Computed values

compound  symmetry  method  result
Ba3Sr3AuIn2  P-62m, #189  r²SCAN  magnetization M 0.21 Bohr magnetons per atom
Ti8Nb2Ir  C2/m, #12  r²SCAN  E_form -0.20 eV per atom